KLaCd2Te2S2 in P-3m1, bands: hse06, direction: fastest, kelvin: 300, field: 100, length: 50; ensemble Monte Carlo (on r²SCAN's valleys corrected by HSE06); electron mobility along the field by Monte Carlo 330 cm²/(V s)
InAlP2 in I212121, bands: hse06, direction: fastest, kelvin: 300, field: 100, length: 50; ensemble Monte Carlo (on r²SCAN's valleys corrected by HSE06); electron mobility along the field by Monte Carlo 530 cm²/(V s)